Simulation summary

compound, space group, method, result
Ba3ZnON2, P4/mmm, GW (G₀W₀@r²SCAN), theoretical least direct gap 1.47 eV; quasiparticle weight at valence top 0.71; quasiparticle weight at conduction bottom 0.78; theoretical band gap with spin-orbit coupling 1.37 eV; theoretical least direct gap with spin-orbit coupling 1.38 eV
Rb₂LiNp₃S₈, P1, HSE06, theoretical least direct gap 1.54 eV